Simulation summary

Interstitial O at the 90° Shockley partial in Ge (space group Fd-3m) (Burgers vector 1/6⟨112⟩, line along ⟨110⟩, glide plane (111), core structure: glide set, with the single-period reconstruction, one defect per 16.1 Å of line) was studied in DFT (r2SCAN), where its shortest bond length of O at the dislocation core in the 0 charge state equals 1.79 Å, its q_Löwdin(O) at the dislocation core, defect charge q = 0 equals -0.72 e, its separation between the most favourable binding site and the centre of the dislocation core in charge state 0 equals 1.1 Å and its excess Voronoi volume, in the undecorated dislocation core, of the lowest-energy site for defect charge 0 equals 1.8 %. ZnSe (space group F-43m) doped with 6.9×10²⁰ cm⁻³ Na occupying 3.12% of the Zn sublattice (neutral dopants in a periodic supercell, undoped r2SCAN lattice parameters, without SOC) was studied in TASK on r2SCAN geometries (remark: not checked against measurements), where its E_VBM − E_F (pristine host, rigid bands, equal hole concentration) equals 0.145 eV and its Fermi-level DOS of the undoped crystal in the rigid-band approximation (RBA) at the same hole density p equals 7.2e+21 per eV per cm³. Within PBEsol ΔSCF on r2SCAN+rVV10 geometries, a surface N atom (bonded to 3 Ga, and to C of the adsorbate; 0.1 Å below the adsorbate-free surface's top heavy atom) beside intact adsorbed Mo(CO)6 on clean GaN(10-10) (adsorbed at an areal density of 1.01/nm²) (remark: its lab check passed, but had no case like this) is found to have a N 1s BE (vs. E_vac of the adsorbate-free surface, one-point calibration to experiment) of 403.12 eV and a nitrogen 1s core-electron binding energy shift (ΔCEBE) from the same level in the substrate of 1.04 eV. La on Hf's site next to Zr on Hf's site in monoclinic HfO2 (space group P21/c) (net spin 3 μB at charge +2 and 2 μB at charge +1) was studied in DD-r2SCAN (remark: the host also self-traps holes; such values missed their lab check), where its vertical valence-band-to-defect transition energy, initial charge +2 equals 2.10 eV. Si₂H₆ on the Ni-terminated (100) surface of δ-Ni₂Si (axes b < a < c) bearing 2.9 PF₃ species per nm² (lateral cell area: 1.05 nm²) was studied in rev-vdW-DF2 (remark: this method missed its lab check on clean surfaces; the layer rearranges into a higher form than its reference, and a lower one may exist; it may split as it lands), where its energy of adsorption (negative = exothermic) equals -2.73 eV and its coverage-induced change in adsorption energy from the clean surface (positive if weaker) equals 0.27 eV. Within hybrid DFT (HSE06), a Ga vacancy with added H near the interface of amorphous SiO2 on β-Ga2O3(-201) (at a depth of 2.5 Å inside the β-Ga₂O₃, measured from interface 1) (remark: one site in one model; includes a wider rearrangement of the stack; not checked against measurements) is found to have a binding energy (positive if bound) relative to interstitial H 5.2 Å into the β-Ga2O3 (Fermi level at the VBM of β-Ga2O3) of -1.07 eV and a binding energy (positive if bound) relative to interstitial H 5.2 Å into the β-Ga2O3 (Fermi level at mid-gap of β-Ga2O3) of 0.29 eV. Within rev-vdW-DF2, the band of the bend of OH bonded to Hf and two Zr (the lower in wavenumber of 2 such; one mode per cell) at the reacting site after the step O-H* + HfCl4 → O-HfCl3* + HCl on hydroxylated monoclinic ZrO2(001), with 7.5 bridging OH per nm² (1.1 nm² cell) (remark: such values missed their lab check in r2SCAN+rVV10; the product may have lower forms; less sure, as it couples to atoms that were held) is found to have a harmonic normal-mode frequency of 561 cm-1. Within r2SCAN ΔSCF on r2SCAN+rVV10 geometries, a C atom (in C6H15O3Ti; bonded to H, O and 2 C; one of 2 alike) of the adsorbed product of the step O-Ti(OiPr)3* + H2O → O-Ti(OH)(OiPr)2* + iPrOH (earlier: Ti(OiPr)4 binds at O-H and loses OiPr as iPrOH) on amorphous Ta2O5 with 4.7 OH per nm² (coverage 0.79 per nm²) (remark: its lab check passed, but had no case like this; one small patch, and a learned potential made the glass; the surface is metastable, as it has a lower form; the product may have lower forms) is found to have a C 1s BE (vs. E_vac of the adsorbate-free surface, one-point calibration to experiment) of 290.81 eV. Within DFT (r2SCAN), interstitial O diffusion in nickel monosilicide (space group Pnma, #62) (remark: not checked against measurements) is found to have a 3D migration energy barrier E_m without zero-point correction of 0.95 eV and an E_m (3D diffusion, with ZPE) of 0.91 eV. An ordered monolayer of the phosphonic acid C8H19O3P (R-PO(OH)2 → RPO3* + H2, R = octyl) on clean Al(111) (surface density 4.15 molecules per nm², 2 in each cell) was studied in rev-vdW-DF2 (remark: this kind of calculation missed its lab check; such tilts were far too large), where its mean tilt angle θ of the tails relative to the surface normal equals 43 degrees. An ordered monolayer of the sulfonic acid C8H18O3S (R-SO3H → RSO3* + H*, R = octyl, H* on a surface anion) on bare tetragonal SrTiO3(001), SrO-ended was studied in rev-vdW-DF2 (remark: not checked against measurements; a small difference, which magnifies errors), where its incremental reaction energy per added molecule (2.20 → 3.30 nm⁻², negative if exothermic) equals -3.2 eV and its incremental reaction energy per added molecule (3.30 → 4.95 nm⁻², negative if exothermic) equals -2.4 eV. The point defect Ir_In in ordered In₀.₇₅Al₀.₂₅As (space group P-43m, #215) (alloy with an ordered atomic arrangement) was studied in DD-RSH-CAM, where its q_min (lowest stable charge state) equals -1 e. The etch step *AlF + *O + HF(g) + H2O(g) → *AlF-F + *O-H + H2O(g) (HF splitting its H-F bond over AlF and O, with H2O as the proton's relay) on amorphous Al2O3 with 7.2 F per nm² (at a site with one Al that starts bonded to F at 1.78, O at 1.80, O at 1.88, O at 1.88 and O at 1.88 Å, 1.11 nm² cell) was studied in transition-state theory on r2SCAN+rVV10 (remark: not checked against measurements; a barrierless path may exist; a higher saddle may lie on the way; a lower path may exist; a surface atom is also pulled from its site; one patch of a glass that a learned potential made; one site of one small amorphous model; the products lie above the transition state; the saddle covers only a later part of the step; the surface is metastable, as it has a lower form), where its log10(k/s⁻¹) for barrier crossing from the start of the reaction path at 25 °C equals 7.2, its log10(k/s⁻¹) for barrier crossing from the start of the reaction path at 250 °C equals 9.9 and its log10(k/s⁻¹) for barrier crossing from the start of the reaction path at 600 °C equals 11.5. Within RPBE//rev-vdW-DF2, the step in which adsorbed Al(C₂H₅)₃Cl and adsorbed NiCl react to give adsorbed Al(C₂H₅)₂Cl and adsorbed Ni(C₂H₅)Cl on Al-terminated Ni₂Al₃(10-11) is found to have an activation energy relative to the separately adsorbed reactants of 1.41 eV. Within rev-vdW-DF2, atomic chlorine on Ti(0001) (most favorable site, 1.9 Cl atoms nm⁻²) (remark: magnetic, but relaxed without spin) is found to have a Cl vib. freq. (fixed host, min. of 3 modes) of 129 cm-1, a Cl vibrational frequency (second highest of three modes, frozen lattice) of 132 cm-1 and a Cl vibrational frequency (highest of three modes, frozen lattice) of 229 cm-1. the product complex of the gas-phase abstraction TaH3Cp2 + Br → TaH2Cp2 + HBr (doublet) was studied in ωB97X-D3(BJ), where its scissile Ta–H bond distance equals 2.65 Å, its Mayer bond order (MBO) of the Ta–H bond cleaved during the reaction equals 0.10, its Br–H distance (bond formed in the reaction) equals 1.49 Å and its Br-H Mayer bond order (bond formed by the reaction) equals 0.78.